compound; space group; case; theory; result
Y3CuO6; P-1; -; N12; electron effective mass 1.97 electron masses
AlMo5; Cmmm; biaxially strained by -0.75% in the (010) plane; PET-OMat-S (machine-learned potential); "energy relative to the unstrained cell 1.795 meV/atom; mean in-plane stress, positive in tension -2.439 GPa"
Mo3Rh2Cu3; R32; -; PBEsol; volume 13.7 Å³ per atom
Zr3Ti3CoSeS; P-6; -; PBEsol; "elastic constant C33 240.6 GPa; elastic constant C44 101.8 GPa; Poisson's ratio (Hill average) 0.269; longitudinal speed of sound in a polycrystal 6.237 km/s; transverse speed of sound in a polycrystal 3.507 km/s; elastic Debye temperature 458.8 K"
Co4Pt5Cd; P4/mmm; -; PBEsol; "longitudinal speed of sound in a polycrystal 4.730 km/s; transverse speed of sound in a polycrystal 2.471 km/s; elastic Debye temperature 344.3 K"
germanium(II) oxide (GeO); P4/nmm; -; HSE06; median energy of the optical transitions 6.584 eV
FePdNi6; P4/mmm; -; LDA; magnetic moment 0.80 μB per atom
SrTiV2O8; C2/m; -; AK13; hole mass (harmonic mean over directions) 2.682 m_e